Task: estimate the DFT-r2SCAN result for the point defect H(i)^{×} in MgCu2O4 (I4_1/amd) (28-atom supercell) (remark: doubtful: the moment doesn't fit the electron count, so bands are partly filled on this k-mesh).
Answer: net spin magnetisation per cell 0.725 Bohr magnetons and highest spin moment of any atom 0.300 Bohr magnetons